Within r2SCAN+rVV10, La4Sr2Sb3O2 [I4/mmm, #139] is found to have a La–O nearest-neighbor distance of 2.50 Å, a Sr–O nearest-neighbor distance of 2.54 Å, a La–Sb nearest-neighbor distance of 3.27 Å and a Sr–Sb nearest-neighbor distance of 3.40 Å.
CuCr2P4O14 [P21/c, #14] was studied in r2SCAN+U, where its cell volume per atom equals 12.4 Å³ per atom.
Pt12Ni6Fe [R-3, #148] was studied in DFT (r2SCAN), where its free-carrier plasma frequency equals 3.21 eV, its r.m.s. Fermi speed equals 2.47 ×10⁵ m/s, its bulk resistivity × electron mean free path equals 15.5 ×10⁻¹⁶ Ω m², its ω_p,min equals 3.06 eV, its largest principal plasma frequency equals 3.48 eV and its resistivity scaling figure of merit ρλ for the best axis equals 15.4 ×10⁻¹⁶ Ω m².
CsCl-type HgHo was studied in DFT (r2SCAN), where its reflectivity at 450 nm equals 53 %, its reflectivity at 550 nm equals 49 %, its reflectivity at 633 nm equals 48 % and its reflectivity at 650 nm equals 49 %.